First-principles data

At the DD-PBE0 on HSE06 geometries level, substitutional osmium on the zirconium site in m-ZrO₂ (charge 0, spin 1, about C1 symmetry, nucleus: Zr with 7 O at 2.04 to 2.31 Å, 3.41 Å from the atom with the most spin) (remark: not checked against measurements) shows a quadrupole interaction constant eQV_zz/h for zirconium-91 of -26.8 MHz.